Simulation summary

formula & case & theory & remark & preferred charge state for a Fermi level at the Si valence-band edge [e] & stable defect charge at the n-type limit of the Si gap (E$_F$ = E$_{CBM}$) [e] \\
\hline
regular Si-Si bond with added F near the interface of nitrided SiO2 on Si(001) & 1.2 Å into the Si from interface 1 & TASK & one site in one model; shallow levels aren't counted & 1 & -1 \\
an O vacancy near the interface of HfO2/SiO2 on Si(001) & 2.7 Å into the amorphous SiO2 from interface 2, the first interface of SiO2 with HfO2, at a site bonded to 2 Si & HISS & one site in one model; shallow levels aren't counted & 2 & 0.00 \\
interstitial H near the Si(001)/Si$_3$N$_4$ interface & 4.3 Å into the amorphous Si3N4 from interface 2, bonded to 1 N at charge +1, bonded to 1 Si at charge -1 & HISS & one site in one model; shallow levels aren't counted & 1 & -1 \\
N vacancy close to the Si(001)/Si$_4$O$_5$N$_2$ interface & 0.6 Å into the Si from interface 1, at a site bonded to 3 Si & TASK & one site in one model; shallow levels aren't counted; the carrier is trapped on other atoms nearby & 0.00 & -1 \\
silicon dangling bond with two Si neighbors and one O neighbor, near the interface between Si(001) and Al$_2$O$_3$ & 0.6 Å into the Si from interface 2, the lower (001) face of Si against Al2O3 & HISS & one site in one model; shallow levels aren't counted & 1 & -1 \\
an O vacancy near the interface of HfO2 on Si(001) & 6.5 Å into the amorphous HfO2 from interface 1, the upper (001) face of Si against HfO2, at a site bonded to 3 Hf & r²SCAN & one site in one model; shallow levels aren't counted; a lower structure may be missing & 2 & 1 \\